Simulation summary

melt-quenched amorphous InGaZnO₄ (quench rate 3 K/ps), O atom (bonded to 1 In, 1 Ga and 1 Zn; 3.85 Å from the defect) at interstitial H (charge -1; as H on metal; nearest metals Zn at 1.8 Å, Zn at 2.0 Å, Ga at 2.0 Å, Ga at 2.8 Å and Zn at 3.1 Å)
functional: HSE06 on r2SCAN geometries
remark: such values missed their lab check; a learned potential made the glass; usually not the lowest form at this charge
¹⁷O NMR quadrupolar coupling parameter C_Q: 4.41 MHz

amorphous Si₃N₄ with surface densities of 4.3 NH₂ and 4.3 NH per nm², bis(cyclopentadienyl)dihydridomolybdenum adsorbed on a full inhibitor layer of acetylacetone (enol) (bound by Hacac + NH2* → C5H7O2* + NH3; 3.4 per nm²), surface cell area 1.16 nm²
functional: HSE06-D3(BJ)//r2SCAN+rVV10
remark: not checked against measurements; one patch of a glass that a learned potential made; the slab has a lower form
molecular adsorption energy (negative if bound): -0.70 eV

monoclinic HfO₂, As incorporated on the O sublattice (As_O), 3-coordinate O site, mean O–Hf bond length 2.08 Å, spin-only moments 0 μB (charge +3) and 1 μB (charge +2), charge +3 in a higher-lying local minimum
functional: HSE06 hybrid DFT
remark: it has rearranged away from the named sites; one charge is never the lowest (negative U); the host also self-traps holes; such energies were too low in their lab check
vertical emission energy for recombination of a valence band hole with the defect in charge state +2: 1.18 eV
vertical optical transition energy for hole ionization at q = +3: 4.42 eV

α-quartz SiO2 [P3221], Ir on Si's site, net spin 2 μB at charge -1 and 1 μB at charge -2
functional: HSE06 hybrid DFT
configuration coordinate displacement ΔQ for the -1/-2 transition: 3.35 amu^½ Å
maximum atomic displacement between charge states -1 and -2: 0.43 Å

thermal ALD of ruthenium on Ru(0001) with Ru(CH₂CHCHCH₂)(CO)₃ as the precursor, followed by NH₃ and then H₂, doses: 10 Pa for 2 s then 100 Pa for 10 s then 100 Pa for 10 s, with 5 s purges
functional: a mean-field microkinetic model on rev-vdW-DF2 (worse than guessing on published processes)
remark: this model missed its lab check; the precursor already loosens a ligand as it lands; the model has no sink for the precursor's carbon, so any that stays limits growth; self-limited growth, with solid C favoured
net Ru GPC at 400 °C: 2.1 atoms/nm²

Gd-doped wurtzite Al₀.₇₅Sc₀.₂₅N with Gd on 12.5% of cation sites, zero external stress, random alloy modelled by one Al₃₀Sc₁₂Gd₆N₄₈ SQS, no domain walls
functional: DFT (PBEsol)
remark: not checked against measurements
piezoelectric coefficient e33: 2.62 C/m2
piezoelectric coefficient e31: -0.76 C/m2
piezoelectric coefficient e15: -0.30 C/m2
e31,f piezoelectric coefficient of a substrate-clamped film: -2.48 C/m2

pristine Mo(110), reaction [C5H14NSi]* + InMe3 → Me* + [C5H14NSi]InMe2* (InMe3 = trimethylindium) at a full inhibitor layer of (dimethylamino)trimethylsilane (bound by SiMe3(NMe2) → SiC5H14N* + ½ H2; 2.0 per nm²), A = 1.54 nm², P = 10 Pa
functional: transition-state theory on r2SCAN+rVV10
remark: not checked against measurements; from a constrained structure, not a true saddle; the product can fall back, so it assumes a further step that takes 1 s; with estimated vibrations
log10 of the net rate per site in s⁻¹ at 150 °C, for this reaction in the absence of competing ones: -16.2
log10 of the net rate per site in s⁻¹ at 250 °C, for this reaction in the absence of competing ones: -15.9
log10 of the net rate per site in s⁻¹ at 350 °C, for this reaction in the absence of competing ones: -15.7

In-Ga-Zn oxide (amorphous, 1:3:2 metal atomic ratio), Zn atom (bonded to 4 O; 3.49 Å from the defect) at an O vacancy holding one H (charge -1; as H on metal; the missing O was bonded to 1 In, 1 Ga and 2 Zn; nearest metals Zn at 1.4 Å, Ga at 1.6 Å, Zn at 2.3 Å, In at 2.4 Å and Ga at 3.4 Å)
functional: HSE06 on r2SCAN geometries
remark: such values missed their lab check; a learned potential made the glass; it may ionize in a larger cell; metals trap two of the electrons, and in HSE06 such forms are almost never as stable as charge +1
⁶⁷Zn NQCC (C_Q): 20.0 MHz